Computed values

Ti4Ir2N3 (space group P-3m1) by r2SCAN meta-GGA => rigidity modulus 146 GPa, elastic modulus 373 GPa